First-principles data

compound; space group; case; method; result; measured
Tl2Cu2SnS4; Ibam; -; perturbation theory (r2SCAN); optical dielectric constant (AMSET input) 9.5; -
ErUPt6; P4/mmm; -; r2SCAN+rVV10; volume-normalized absorption cross-section of a small spherical particle in water, averaged over λ = 400–700 nm 6.1 μm² per μm³; -
chalcopyrite CuInS2; -; -; r2SCAN; ε_∞ (r2SCAN) 9.19; electronic permittivity = 6.3 (298 K, from refractive index squared)
Zn3BeTe4; P-43m; -; strained cells' levels (r2SCAN, without spin-orbit coupling); DP constant for holes 2.0 eV; -
Li5NbO5; C2/m; -; r2SCAN; "shear modulus μ 72 GPa; elastic modulus (E) 176 GPa"; -
MnAu4(121) surface; I4/m; -; r2SCAN; work function 4.89 eV; -
Mn3Pd5; P4/mmm; -; r2SCAN; enthalpy of formation -0.46 eV per atom; -
K6Co2O7; P21/c; (10-2) surface; r2SCAN+U; surface energy σ 0.35 J/m²; -